Computed values

Zr2PdSb3 [P-4m2], +1.5% equibiaxial strain in (001) by PET-OMat-S (machine-learned potential) → volume per atom 23.0 Å³/atom
MgTiN2 [R-3m], +1% equibiaxial strain in (0001) by GGA-PBEsol → volume per atom 9.8 Å³/atom